First-principles data

| Formula | Symmetry | Case | Method | Remark | Defect formation energy of dissolved Ge, Ti-rich chemical potentials, bulk Ge reference [eV] | Defect formation energy of dissolved Ge, Si-rich chemical potentials, bulk Ge reference [eV] |
|---|---|---|---|---|---|---|
| TiSi | Pnma | germanium dopant on a silicon site (Ge_{Si}), rich limits from the elemental reference phases or the onset of spontaneous vacancy formation, neglecting secondary compound phases | RPBE on r2SCAN geometries | not checked against measurements | -1.03 | 0.45 |